{"compound": "monoclinic hafnium dioxide", "system": "titanium–fluorine complex (Ti_Hf–F_i), charge -2, spin 1/2, about C1 symmetry, nucleus: Hf with 7 O at 2.06 to 2.24 Å, 3.37 Å from the atom with the most spin", "method": "HSE06", "remark": "hardly checked against measurements for such a metal; the isotropic part lacks core polarization", "principal ¹⁷⁷Hf hyperfine value (smallest in size) [MHz]": 6.06, "principal ¹⁷⁷Hf hyperfine value (middle in size) [MHz]": 6.56, "principal ¹⁷⁷Hf hyperfine value (largest in size) [MHz]": 6.73}